First-principles data

According to HSE06-D3(BJ)//r2SCAN+rVV10, the etch step (*Ge)(*GeH)GeF2 + HF(g) + HF(g) → (*Ge)GeF3 + *GeH2 + HF(g) (HF breaking the Ge-Ge chain bond, with a second HF as the proton's relay; once the site has reacted with 1 HF) on slab of Ge(110) whose top-layer atoms are each capped with one H (simulation box with 1.36 nm² in-plane area) (remark: not checked against measurements) has a simultaneous adsorption energy of both reactant molecules (below zero when bound) of -0.77 eV, an energy of the separated products relative to the separated reactants of 0.42 eV, an overall reaction energy at the best site identified (reactants and products both separated) of 0.19 eV and an energy of reaction from infinitely separated reactants to surface-bound products prior to desorption of 0.04 eV.
According to rev-vdW-DF2//r2SCAN+rVV10, the etch step (*Si)3Si(OH) + HF(g) + H2O(g) → (*Si)2SiF(OH) + *SiH + H2O(g) (HF breaking the Si-Si back bond, with H2O as the proton's relay) on (111)-oriented Si with 100% of its top-layer atoms carrying one OH apiece (simulation box with 1.15 nm² in-plane area) (remark: not checked against measurements) has a simultaneous adsorption energy of both reactant molecules (below zero when bound) of -1.71 eV, an energy of the separated products relative to the separated reactants of -0.71 eV, an energy of reaction from infinitely separated reactants to surface-bound products prior to desorption of -1.25 eV and an E_des of the gaseous product of 0.53 eV.
According to RPBE//r2SCAN+rVV10, the reaction O-H* + Si2Cl6 + NMe3 → O-Si(SiCl3)Cl2* + NMe3·HCl (first ligand exchange; SiCl3 = trichlorosilyl) on α-cristobalite SiO2(101) with 4.9 single silanols per nm² (1.63 nm² cell) (remark: not checked against measurements) has an E_co-ads (both molecules, before reaction), negative if bound of 0.25 eV and an energy of the separated products relative to the separated reactants for the best site identified of -0.29 eV.
According to rev-vdW-DF2//r2SCAN+rVV10, the etch step (*O)Si(OH)3 + H2O(g) + H2O(g) → *OH + H2O(g) + Si(OH)4(g) (H2O breaking the last Si-O back bond, with a second H2O as the proton's relay; once the site has reacted with 2 H2O) on a-Si2N2O with coverages of 1.7 nm⁻² for NH2, 3.4 nm⁻² for OH and 3.4 nm⁻² for NH (Si site with initial Si-O bond lengths of 1.62, 1.63, 1.63 and 1.68 Å, cleavage of the 1.68 Å bond, 1.18 nm² surface cell) (remark: not checked against measurements; one patch of a glass that a learned potential made; one site of one small amorphous model; the surface is metastable, as it has a lower form) has a simultaneous adsorption energy of both reactant molecules (below zero when bound) of -1.42 eV.
According to rev-vdW-DF2//r2SCAN+rVV10, the etch step (*N)2(*NH)Si(NH2) + HF(g) + HF(g) → (*N)2SiF(NH2)···*NH2 + HF(g) (HF adding across the Si-N back bond (to *NH), with a second HF as the proton's relay) on amorphous Si3N4 with 4.3 NH2 and 4.3 NH per nm² (at the Si that starts bonded to N at 1.71, N at 1.71, N at 1.81 and N at 1.85 Å, 1.16 nm² cell) (remark: not checked against measurements; a proton is already shared or passed in the adsorbed state; one patch of a glass that a learned potential made; one site of one small amorphous model; the surface is metastable, as it has a lower form) has a simultaneous adsorption energy of both reactant molecules (below zero when bound) of -1.84 eV.